When HfZrO4 (P21/m) is calculated with DFT (PBEsol), the lattice constant a is 5.161 Å, the b is 3.575 Å, the c-axis lattice parameter is 7.149 Å, the calculated density is 8.403 g/cc, the average nearest-neighbor distance is 2.069 Å and the lattice parameter β (conventional cell) is 90.00 °.
When orthorhombic thallium cobalt titanium oxide (TlCoTiO4) (No. 62) is calculated with PBE+U, the V/N is 13.6 Å³ per atom.
We ran PET-OMat-S (machine-learned potential) on hexagonal Cd-Mg compound CdMg7 (No. 187) and found that its bulk modulus K is 35 GPa.
We ran DFT (PBE) on a 2D sheet of indium iodide (InI) and found that its electron effective mass is 0.24 m₀.
We ran GFN1-xTB (tight binding) on SiSn (Pm) and found that its V/N is 26.0 Å³ per atom.
We ran DFT (PBEsol) on rhombohedral yttrium gallium aluminum oxide (Y3GaAl4O12) (No. 146) and found that its ΔHf is -3.17 eV atom⁻¹.
We ran DFT (PBE) on tetragonal strontium iridium vanadium oxide (Sr2IrVO6) (No. 87) (remark: doubtful) and found that its average nearest-neighbor distance is 2.065 Å.
We ran PBE+U on orthorhombic sodium silver nickel oxide (NaAgNi2O3) (No. 19) and found that its ΔHf is -0.96 eV atom⁻¹.
We ran DFT (PBEsol) on monoclinic Co-Fe compound CoFe (No. 8) (+2.4% strain applied along the [100] axis) and found that its N(E) within ~0.2 eV of EF is 0.810 states/eV per atom, its degree of spin polarisation around EF is -61.47 %, its maximum site-projected spin moment is 2.597 Bohr magnetons, its strain-induced change in total energy is 3.535 meV per atom and its longitudinal stress in uniaxial tension (+) or compression (−) is 4.461 GPa. In the lab, unstrained CoFe (CuZn type, Pm-3m) shows an ordered moment of 3 μB (for Fe, ordered state).
When natrite (Na2CO3) (+3% (010) biaxial strain) is calculated with PET-OMAD-S+D3(BJ) (machine-learned potential), the strain-induced change in total energy is 5.560 meV per atom and the mean biaxial stress (tension positive) is 2.468 GPa.
We ran r2SCAN meta-GGA on GeSi2O6 (C2) (on the lattice of TiSi2O6) and found that its calculated Eg (direct) is 5.247 eV.
We ran rVV10 on trigonal Ge2VSbSe5 (No. 156) and found that its V/N is 24.1 Å³ per atom.
When Zr3Nb2C5 (I4/mmm) is calculated with DFT (PBE), the V/N is 12.3 Å³ per atom.
We ran DFT (PBE) on tetragonal Hf-Mn-Co compound Hf2MnCo (No. 107) (remark: doubtful: the average over energy may be far from the value at the Fermi level itself, and can even change the other way) and found that its N(E) within ~0.4 eV of EF is 0.696 states/eV per atom.
When KBiHf2O6 (Pmm2) (-3% uniaxial strain along [010]) is calculated with r2SCAN meta-GGA, the longitudinal stress in uniaxial tension (+) or compression (−) is -7.270 GPa.
We ran DFT (PBEsol) on monoclinic In2Au2O3S3 (No. 5) and found that its V/N is 17.5 Å³ per atom.
We ran DFT (PBE) on rhombohedral bismuth aluminum oxide (BiAlO3) (No. 160) and found that its mh* (harmonic average over directions) is 1.410 m₀.
We ran PET-MAD-S 1.6+D3(BJ) (machine-learned potential) on rhombohedral zinc tin nitride (ZnSnN2) (No. 160) (constrained to the ZnGeN2 lattice) and found that its lowest optical phonon frequency at Γ (imaginary shown as negative) is 70.40 cm^-1.
We ran PET-MAD-S 1.6 (machine-learned potential) on CsKTeCl6 (F-43m) (+4.5% biaxial strain in the (111) plane, other dimensions held) and found that its strain-induced change in total energy is 9.392 meV per atom and its mean biaxial stress (tension positive) is 0.912 GPa.
When tetragonal gold thallium selenide (AuTlSe2) (No. 119) is calculated with DFT (PBEsol), the N(E) within ~0.2 eV of EF is 0.701 states/eV per atom and the avg. Fermi velocity vF is 4.351 10⁵ m/s.
We ran DFT (PBE) on monoclinic gallium lutetium oxide (Ga3LuO6) (No. 8) and found that its electron effective mass is 0.29 m₀.
When orthorhombic Pt-Ag-Cu-Al compound PtAgCuAl (No. 47) (-0.5% strain applied along the [010] axis) is calculated with MACE-MPA-0 (machine-learned potential), the V/N is 14.6 Å³ per atom.
We ran PBE+U on NaMn2O4 (Pnma) and found that its maximum site-projected spin moment is 3.860 Bohr magnetons.
When anatase-type ZrO2 (+3% (001) biaxial strain) is calculated with DFT (PBEsol), the εs is 19.8. Experiment gives unstrained ZrO2 (phase not stated) a static permittivity of 25 (approximate value).
When Sc3Al2N5 (Immm) (+1.5% shear strain between [100] and [001]) is calculated with DFT-LDA (remark: doubtful), the electron effective mass is 0.34 m₀.
When hexagonal tantalum molybdenum selenide (TaMoSe4) (No. 187) (+1.2% strain applied along the [1-100] axis) is calculated with PBE+D3(BJ), the V/N is 20.7 Å³ per atom.
When trigonal lutetium yttrium oxide (LuYO3) (No. 156) is calculated with DFT (PBEsol) (remark: doubtful), the electron effective mass is 0.79 m₀.
When cubic Ba2HgTeO6 (No. 225) is calculated with PET-OMat-S (machine-learned potential), the G_VRH is 32.71 GPa, the Young's modulus (Voigt–Reuss–Hill average) is 88.71 GPa, the elastic constant C11 is 139.4 GPa, the elastic constant C12 is 84.36 GPa, the elastic constant C44 is 36.70 GPa and the VRH Poisson's ratio is 0.356.
When MoSTe (R3m) is calculated with PBE+D3(BJ), the lattice constant a is 3.328 Å, the c-axis lattice parameter is 19.13 Å, the calculated density is 6.942 g/cc, the average nearest-neighbor distance is 2.516 Å, the shortest center-to-vertex distance in the S coordination polyhedron is 2.419 Å and the maximum distance from S to its first-shell neighbors is 2.419 Å.
When cubic Co-Sn compound CoSn (No. 221) is calculated with PET-OMat-S (machine-learned potential), the longitudinal wave velocity of the polycrystalline aggregate is 3.835 km/s, the transverse acoustic velocity vT in polycrystalline form is 1.350 km/s and the Debye temperature derived from elastic moduli is 182.4 K.
When monoclinic Ta2NbPN2 (No. 6) is calculated with r2SCAN meta-GGA, the N(E) within ~0.2 eV of EF is 0.217 states/eV per atom.
We ran PET-OMat-S (machine-learned potential) on monoclinic Hf4Si3Ge (No. 10) and found that its ΔHf is -0.46 eV atom⁻¹.